DFT results

compound, symmetry, theory, remark, result
rhombohedral Cd6MgTe7, No. 160, PET-OMat-S (machine-learned potential), -, volume 36.1 Å³ per atom
tetragonal CaRhP, No. 109, MACE-MPA-0 (machine-learned potential), -, lowest optical phonon at the zone centre (negative if imaginary) 83.19 cm⁻¹
tetragonal MgAs2, No. 98, revTPSS, -, formation energy -0.37 eV per atom
orthorhombic Zr2Co2Sn, No. 65, PBEsol, without LO-TO splitting, highest zone-center phonon frequency 233 cm⁻¹